Computed values

Formula & Symmetry & Method & Enthalpy of formation [eV/atom] \\
\hline
C16H32Cl2Ga2N2O2 & P-1, #2 & r2SCAN+rVV10 & -0.3 \\